First-principles data

- amorphous InGaZnO4 (cooled at 270 K/ps), O atom (bonded to 1 In and 3 Zn at 1.97 to 2.15 Å) (the lower in coupling of 2 such), defect-free, quenched sample 1: r²SCAN with semicore states (remark: such values missed their lab check; a learned potential made the glass) oxygen-17 quadrupolar coupling C_Q -1.33 MHz